Computed values

When Ru_Hf^{0} (14-fold site) in In2RuHf6 (P-62m) (27 atoms per supercell, pure elements as reference) is calculated with HSE06 hybrid DFT (remark: doubtful: it includes the strain energy of another functional's geometry), the E_f is 0.3 eV. When Te_i^{0} in Mo4S4Se3Te (Cm) (24 atoms per supercell, pure elements as reference) is calculated with rVV10, the E_f is 2.9 eV. We ran GGA-PBEsol on V_Se^{0} (next to 1 Cu and 2 Sb) in Cu2BaSb2Se6 (P-1) (33 atoms per supercell, pure elements as reference) and found that its E_f is 1.1 eV. When V_Fe^{0} (13-fold site) in Fe6SiGe2 (P31m) (27 atoms per supercell, pure elements as reference) is calculated with r²SCAN+rVV10, the E_f is 1.0 eV. We ran HSE06 hybrid DFT on V_Yb^{0} (12-fold site) in Cu4Yb3Si4 (C2/m) (33 atoms per supercell, pure elements as reference) (remark: doubtful: it includes the strain energy of another functional's geometry) and found that its E_f is 3.2 eV. We ran r2SCAN meta-GGA on C_i^{0} in Y8PSe4S3 (R-3m) (32 atoms per supercell, pure elements as reference) and found that its E_f is 2.3 eV. When V_Ga^{0} (12-fold site) in Ga5IrSc3 (P31m) (27 atoms per supercell, pure elements as reference) is calculated with TM (remark: doubtful: it includes the strain energy of another functional's geometry), the E_f is 2.9 eV. When a neutral Al vacancy (next to 8 Al and 4 Mo) in TiMoAl4 (I-4m2) (48-atom cell, from the pure elements) is calculated with DFT-LDA (remark: doubtful: it includes the strain energy of another functional's geometry), the E_f is 1.7 eV.